r2SCAN+rVV10 run on Pt2Au2Cu3 in P-1, In substituting for Au, 1 in 8 (remark: doubtful: it includes the strain energy of another functional's geometry) finished: substitution energy = -0.6 eV
DFT (LDA) run on Ag2AuSn2 in I4mm finished: calculated band gap = 0.0 eV
DFT (r2SCAN) run on Co3AgCu3 in R3m, (11-20) surface, 3.8 Å film finished: mean distance to the nearest neighbour = 2.392 Å, distance between the film's outermost nuclei = 3.096 Å, shortest distance between two atoms = 2.184 Å
DFT (PBEsol) run on Ag4Au3Mg2 in C2/m, neutral magnesium self-interstitial, relative to the pure elements, supercell of 36 atoms (remark: doubtful: a label or description may not fit the structure that was computed) finished: formation energy = 2.0 eV
r2SCAN+rVV10 run on PbSSeSn in Pm finished: lattice constant a = 4.424 Å, lattice constant b = 4.139 Å, lattice constant c = 11.63 Å
DFT (r2SCAN) run on In3S4 in I4_1/amd, sodium dopant on an indium site (6-fold site), 1-in-12 replacement (remark: doubtful: it includes the strain energy of another functional's geometry) finished: substitution energy = -2.5 eV
BEEF-vdW run on CrMo8W2(100) in C2/m, 22.9 Å thick layer finished: calculated band gap = 0.0 eV
EAM (force field) run on Cu4Ni4Pd in I4/mmm (remark: without LO-TO splitting) finished: highest zone-center phonon = 267 cm-1
DFT (r2SCAN) run on Ge2IrMg4Pd in P-6m2, neutral palladium vacancy defect, periodic cell with 32 atoms finished: mean outward shift of the defect site's first shell of neighbours = -0.109 Å, largest shift of a host atom = 0.109 Å
DFT (r2SCAN) run on AgAu2(100) in Cmcm, 10.2 Å thick layer finished: surface energy = 1.0 J/m2
DFT (PBEsol) run on BaGa2Ge2(100) in I4/mmm, 8.9 Å thick layer finished: density of states within about 0.2 eV of the Fermi level = 0.404 states/eV per atom
HSEsol run on Pd7Pt3(100) in C2/m, 13.7 Å thick layer finished: work function = 5.1 eV
DFT (PBEsol) run on Al3Pd2PtZr3 in P-62m finished: elastic constant C33 = 171.0 GPa, elastic constant C44 = 75.36 GPa, Poisson's ratio (Hill average) = 0.378, longitudinal speed of sound in a polycrystal = 5.048 km/s, transverse speed of sound in a polycrystal = 2.239 km/s, elastic Debye temperature = 290.2 K
WC run on I3K2Rb(11-20) in P-3m1, 12.6 Å thick layer finished: electron affinity = 1.5 eV
GAM run on MnPt3(0001) in P6_3/mmc, 4.5 Å thick layer finished: density of states within about 0.2 eV of the Fermi level = 0.946 states/eV per atom, largest spin moment on one atom = 4.198 μB
DFT (PBEsol) run on ordered K0.5Na0.5CuTe(11-20) in P-3m1, 6.6 Å thick layer finished: surface energy = 0.4 J/m2
DFT (PBEsol) run on CdO3Pb in R-3 finished: shear modulus (Hill average) = 37.92 GPa, Young's modulus (Hill average) = 103.3 GPa, elastic constant C11 = 217.3 GPa, elastic constant C12 = 126.6 GPa, elastic constant C13 = 86.05 GPa, elastic constant C33 = 139.8 GPa
DFT (LDA) run on In2Mg9Sn in P4/mmm, neutral nitrogen interstitial defect, relative to the pure elements, supercell of 24 atoms (remark: doubtful) finished: formation energy = -1.8 eV
DFT (r2SCAN) run on MgNSr3 in Pm-3m, oxygen dopant on a nitrogen site, 1-in-8 replacement finished: lattice constant a = 5.355 Å, mean distance from the doped site to its 6 nearest neighbours = 2.728 Å, change in volume per atom = -0.425 %
hybrid DFT (HSE06) run on TiMoSiC3 in P3m1, B substituting for C (site 1 of 6), 1 in 18 finished: density of states within about 0.4 eV of the Fermi level = 0.159 states/eV per atom
DFT (r2SCAN) run on Mg5LaY2 in I4/mmm, (100) surface, 7.9 Å film finished: density of states within about 0.2 eV of the Fermi level = 1.035 states/eV per atom
DFT (PBEsol) run on CdCsLiTe2(100) in I-4m2, 4.6 Å thick layer finished: calculated smallest direct gap = 1.990 eV
DFT (LDA) run on NbPd2(100) in I4/mmm, 10.0 Å thick layer (remark: doubtful: it includes the strain energy of another functional's geometry) finished: surface energy = 2.8 J/m2
optB88-vdW run on La2MoSTe4 in Pm finished: density of states within about 0.4 eV of the Fermi level = 0.691 states/eV per atom
DFT (PBEsol) run on Ga2InRh8Ti2Zn3 in I4/mmm finished: formation energy = -0.7 eV/atom
AM05 run on CrP4 in C2/c finished: density of states within about 0.4 eV of the Fermi level = 0.312 states/eV per atom
DFT (LDA) run on L12 Mn3Sb finished: density of states within about 0.2 eV of the Fermi level = 1.443 states/eV per atom, mean Fermi velocity = 1.825 10⁵ m/s, spin polarisation near the Fermi level = -13.71 %, largest spin moment on one atom = 3.072 μB
MACE-MPA-0 (machine-learned potential) run on LaO12Sc3Sn2Sr2 in R3 finished: shear modulus (Hill average) = 66.53 GPa, Young's modulus (Hill average) = 170.0 GPa, elastic constant C11 = 255.8 GPa, elastic constant C12 = 114.0 GPa, elastic constant C13 = 71.90 GPa, elastic constant C33 = 162.9 GPa
HSE06+D3 run on ordered MoSe1.75S0.25 in R3m, two-dimensional structure, 1L finished: mean distance to the nearest neighbour = 2.465 Å, height between the outermost atoms = 3.350 Å, lattice constant a = 6.497 Å
hybrid DFT (HSE06) run on AuBi, (10-10) film, about 12 Å thick, with Sb for the outermost Bi (remark: doubtful) finished: density of states within about 0.2 eV of the Fermi level = 0.334 states/eV per atom
hybrid DFT (HSE06) run on ordered Hf0.4Zr0.6S1.4Se0.6, vanadium dopant on a hafnium site (next to 2 S and 4 Se) in a sheet, 1-in-4 replacement finished: electron affinity = 5.6 eV
DFT (PBEsol) run on BaMoO3 in P63/mmc, neutral O vacancy (site 1 of 2), 40-atom cell finished: density of states within about 0.4 eV of the Fermi level = 0.430 states/eV per atom